Calculated properties

initially bare Ge(100), with buckled dimers (p(2×2)), after adsorbing 9.4 N per nm², 1.28 nm² cell / r2SCAN+rVV10 (remark: a rebuilt layer, which a real surface needn't reach; this method missed its lab check on level shifts) / ΔV_vac relative to the unmodified surface, referenced to the bulk-like potential in the slab interior: -0.11 eV
diamond(111), with one H on each top C atom, after replacing 1.1 H per nm² by F, 0.88 nm² cell / RPBE//r2SCAN+rVV10 (remark: r2SCAN+rVV10 missed its lab check on level shifts) / ΔV_vac relative to the unmodified surface, referenced to the bulk-like potential in the slab interior: 0.31 eV
SrO-terminated, hydroxylated and reconstructed tetragonal SrTiO3(001) surface with two-Sr-bridging OH and lattice OH, after exchanging 5.0 OH per nm² for Cl, 1.21 nm² cell / r2SCAN+rVV10 (remark: a rebuilt layer, which a real surface needn't reach) / ΔV_vac relative to the unmodified surface, referenced to the bulk-like potential in the slab interior: 1.75 eV
β-Si3N4(10-10) with 4.5 NH2 and 4.5 NH per nm², after replacing 0.8 NH2 per nm² by F, 1.32 nm² cell / RPBE//r2SCAN+rVV10 / ΔV_vac relative to the unmodified surface, referenced to the bulk-like potential in the slab interior: 0.21 eV